DFT results

With transition-state theory on r2SCAN+rVV10, we obtain for the reaction O-H* + MoO2(acac)2 → O-MoO2(acac)* + Hacac (MoO2(acac)2 = bis(acetylacetonato)dioxomolybdenum) on β-Si3N4(0001) with 6.0 OH and 6.0 NH per nm² (1.50 nm² cell, gas at 10 Pa) (remark: not checked against measurements; the slab has a lower form) an Ea for desorption of the gaseous product (Arrhenius, 250 °C) of 0.52 eV, a log10(ν_des / s⁻¹) of the gaseous product at 250 °C of 17.5 and a base-10 logarithm of the product desorption rate constant in s⁻¹ at 250 °C of 12.5.
With PBEsol on HSE06 geometries, we obtain for the complex formed by F in an interstitial position and an Al substitutional on Hf in monoclinic hafnium(IV) oxide (charge -1, spin 1/2, about C1 symmetry, nucleus: Hf with 8 O at 2.04 to 2.33 Å, 2.22 Å from the atom with the most spin) (remark: this charge is never the stable one) a net spin within the atom's Voronoi cell of -0.010 electrons.
Calculations on the reaction Hf(NMe2)4 → C8H23HfN4* + H* (by C-H scission; Hf(NMe2)4 = tetrakis(dimethylamido)hafnium) at a full inhibitor layer of methanethiol (bound by MeSH → CH3S* + ½ H2; 6.3 per nm²) on bare Ru(0001) (1.57 nm² cell, gas at 10 Pa) with transition-state theory on r2SCAN+rVV10 (remark: not checked against measurements; with estimated vibrations) yield an Arrhenius activation energy of the surface reaction starting from the adsorbed state at 250 °C of 1.48 eV, a log10 of the prefactor of the reaction from the adsorbed state in s⁻¹ at 250 °C of 8.6, a common logarithm of the forward reaction rate coefficient (per second, from the adsorbed state) at 250 °C of -5.6, a log10 of the reverse rate constant in s⁻¹ at 250 °C of 5.8 and a log10 of the reactive sticking probability at 250 °C of -18.8.
Calculations on the reaction MoO(HCl)(NH)Cl2* → MoO(NH)Cl2* + HCl* on Mo/N-terminated β-Mo2N(001) with harmonic transition-state theory on optB88-vdW//rev-vdW-DF2 (remark: the same calculation in rev-vdW-DF2 missed its lab check on barriers; a lower minimum than the products' lies just after the saddle; only an estimate, as no saddle converged) yield a log10 of the reverse reaction rate per site in s⁻¹ at unit coverages and 300 °C of 9.8.